Calculations on the reaction Ru(acac)2(CO)2 → Ru(acac)2(CO)* + CO (Ru(acac)2(CO)2 = bis(acetylacetonato)dicarbonylruthenium) at a full inhibitor layer of acetic acid (bound by AcOH + OH* → C2H3O2* + H2O; 3.4 per nm²), less one molecule per cell, on amorphous SiO2 with 4.1 OH per nm² (1.45 nm² cell, gas at 10 Pa) with transition-state theory on HSE06-D3(BJ)//r²SCAN+rVV10 (remark: not checked against measurements; one patch of a glass that a learned potential made; the slab has a lower form; with estimated vibrations) yield a base-10 logarithm of the per-site net rate in s⁻¹ at 150 °C, assuming no competing reactions of -15.6, a base-10 logarithm of the per-site net rate in s⁻¹ at 250 °C, assuming no competing reactions of -13.3 and a base-10 logarithm of the per-site net rate in s⁻¹ at 350 °C, assuming no competing reactions of -11.8.